First-principles data

Si(110) at 1 ML H coverage (one H on every top-layer Si), GeCl4 adsorbed, surface cell area 1.25 nm² by r²SCAN+rVV10 => shortest distance from the molecule's Ge to the surface's H 3.22 Å